{"formula": "MnNi3Zn2 intermetallic", "sg": "P-3m1", "xc": "PBEsol", "unit-cell parameter a [Å]": 4.021, "lattice parameter c [Å]": 9.855, "density ρ [g cm⁻³]": 8.707, "average nearest-neighbor distance ⟨dNN⟩ [Å]": 2.454, "shortest interatomic contact [Å]": 2.443}
{"formula": "B1 YN", "case": "F atom occupying a N lattice site, 12.5% F-doped", "xc": "r2SCAN", "unit-cell parameter a [Å]": 4.891, "doped-site bond distance d_avg, averaged over the 6 nearest neighbours [Å]": 2.523, "relative change in mean atomic volume [%]": -0.302}
{"formula": "Mg2Pb2SnS5 (magnesium lead tin sulfide)", "sg": "C2/m", "xc": "r2SCAN", "unit-cell parameter a [Å]": 6.855, "lattice parameter b [Å]": 3.958, "lattice parameter c [Å]": 16.78}
{"formula": "AgHg2AlTe4", "sg": "I-42m", "case": "In substituting for Hg, 10% In", "xc": "r2SCAN", "unit-cell parameter a [Å]": 6.487, "lattice parameter c [Å]": 12.67, "doped-site bond distance d_avg, averaged over the 4 nearest neighbours [Å]": 2.869, "relative change in mean atomic volume [%]": 0.889}
{"formula": "4H-SiC", "experiment": "a = 3.081, c = 10.085 Å (4H)", "xc": "HSE06", "unit-cell parameter a [Å]": 3.073, "lattice parameter c [Å]": 10.06}
{"formula": "Cu5Al4", "sg": "I4/mmm", "xc": "r2SCAN", "unit-cell parameter a [Å]": 7.886, "lattice parameter c [Å]": 3.721, "density ρ [g cm⁻³]": 6.109, "average nearest-neighbor distance ⟨dNN⟩ [Å]": 2.540, "shortest interatomic contact [Å]": 2.512}
{"formula": "GeSi6C", "sg": "Pmm2", "case": "Sn atom occupying a Si lattice site (site 1 of 6), 1-in-48 replacement", "xc": "r2SCAN", "unit-cell parameter a [Å]": 3.681, "lattice parameter b [Å]": 3.683, "lattice parameter c [Å]": 10.51, "doped-site bond distance d_avg, averaged over the 4 nearest neighbours [Å]": 2.484, "relative change in mean atomic volume [%]": 1.009}
{"formula": "Li4Cl3Br", "sg": "Pm-3m", "xc": "PBEsol", "unit-cell parameter a [Å]": 5.172}